We ran r2SCAN+U on V(PO4)F [C2/c] and found that its mass per unit volume is 3.38 g/cm³ and its decomposition energy (negative if stable) is -3 meV/atom.
We ran r2SCAN+rVV10 on Ba2Ag2HfSe5 [C2/m] and found that its shear modulus of elasticity is 25 GPa and its Young's modulus E is 66 GPa.
When NiSbO4 [I41md] is calculated with DFT (r2SCAN), the mass per unit volume is 6.44 g/cm³, the decomposition energy (negative if stable) is 30 meV/atom, the cohesion energy is 4.43 eV/atom and the DOS(EF) is 0.07 per eV per atom.
We ran DFT (r2SCAN) on AgMg2InS4 (010) [Cm] and found that its ionization potential is 5.83 eV.
When pseudowollastonite-type SrGeO3 [C2/c] is calculated with r2SCANh, the high-frequency relative permittivity is 2.79, the wavenumber of the lowest optical phonon at the Γ point is 81 cm⁻¹ and the max. Gamma-point phonon frequency (incl. LO/TO splitting) is 910 cm⁻¹.
When Zn3BeTe4 [I-42m] (temperature: 300) is calculated with Boltzmann equation in r2SCAN+rVV10, the Tr(κL)/3 at room temperature from DFT (r2SCAN) and the Boltzmann transport equation is 15.77 W/(m·K), the lattice thermal conductivity along the least conductive direction at room temperature (BTE, r2SCAN) is 15.11 W/(m·K), the κph anisotropy ratio (max/min, 300 K, r2SCAN-BTE) is 1.07, the ⟨Γ/ω⟩ (phonon BTE, r2SCAN, 300 K) is 0.69 % and the off-diagonal fraction κOD/κL at room temperature (BTE, r2SCAN) is 0.57 %.
We ran HSE06 with independent particles on RbNaCrO4 [P31c] and found that its Abbe value based on the HSE06 electronic structure is 20.4, its electronic dielectric constant ε∞ (HSE06, IPA) is 3.01 and its optical absorption coefficient at 193 nm (HSE06 bands) is 52.10 per μm.
We ran hybrid DFT (HSE06) on BeCdGe2As4 [I-42m] and found that its computed band gap is 0.24 eV.
When PbGa2O5 [Cmcm] is calculated with r2SCANh, the computed band gap is 2.18 eV.
We ran DFT (r2SCAN) on RbAu3Ga2 (100) [Pnma] and found that its WF is 3.02 eV.
We ran r2SCAN+rVV10 on Pd2GaTe [P2_1/c] and found that its magnetization M is 0.00 Bohr magnetons per atom.
We ran ensemble Monte Carlo (on r2SCAN's valleys corrected by HSE06) on Mg3CdSe4 [P-43m] and found that its average electron velocity over the first 50 nm at 100 kV/cm is 2.03 10⁷ cm/s and its electron drift velocity at 100 kV/cm is 1.60 10⁷ cm/s.
We ran DFT (r2SCAN) on Li3SbO4 [P2/c] and found that its enthalpy of formation is -2.02 eV/atom.
We ran r2SCAN+rVV10 on KNaPtTe2 [Cmc2_1] and found that its magnetization M is 0.00 Bohr magnetons per atom.
When MgCdSi2As4 [I-4] is calculated with DFT (r2SCAN), the atomic volume is 23.6 Å3/atom.
We ran DFT (r2SCAN) on Sc2Ni3P4 (102) [P-4m2] (NM calculation) and found that its surface energy is 1.35 J/m^2.
We ran r2SCAN+rVV10 on Sc2N [Fd-3m] and found that its magnetization M is 0.00 Bohr magnetons per atom.
We ran Boltzmann equation in r2SCAN+rVV10, with Hg's mass set to 112.4 on HgCd4Te5 [R3m] (temperature: 300, mass of: Hg, mass: 112.4) and found that its directionally averaged κL at room temperature from the r2SCAN phonon BTE with one element's mass altered is 1.75 W/(m·K), its phonon thermal conductivity κph in the highest-κ direction at room temperature, from the Boltzmann equation with r2SCAN and a modified mass for one element is 1.82 W/(m·K), its κ_lat along the lowest-conductivity axis (T = 300 K, BTE, r²SCAN, mass of one atomic species changed) is 1.61 W/(m·K), its κL,max/κL,min at room temperature (r²SCAN, BTE, mass of one element modified) is 1.13, its κ_lat (avg., isotopically pure, 300 K, r2SCAN-BTE, mass of one element modified) is 1.76 W/(m·K) and its average phonon linewidth-to-frequency ratio at room temperature from the r2SCAN Boltzmann transport equation with the mass of one element modified is 4.88 %.
We ran DFT (r2SCAN) on Na5BiO5 [C2/m] and found that its κL along the highest-κ direction at room temperature (r2SCAN, BTE) is 6.86 W/(m·K).
We ran DD-RSH-CAM with spin-orbit coupling on BaLu2O4 [Pnma] and found that its computed band gap is 6.00 eV.
When Cs2TeSe3 [P2_1/c] is calculated with r2SCAN's bands fitted to HSE06's (with spin-orbit coupling), the input bandgap (HSE06+SOC) is 2.38 eV.
When NbMo5 (011) [Cmmm] is calculated with r2SCAN+rVV10, the surface energy is 3.54 J/m^2.
We ran DFT (r2SCAN) on NbMnCo4 [F-43m] and found that its shear modulus of elasticity is 75 GPa and its Young's modulus E is 199 GPa.
We ran r2SCAN+rVV10 on RbNa2HoBr6 [C2] (remark: 4f moments left out) and found that its magnetization M is 0.00 Bohr magnetons per atom.